First-principles data

According to r²SCAN, cubic Y3MgO in Pm-3m has an enthalpy of formation of -1.31 eV/atom.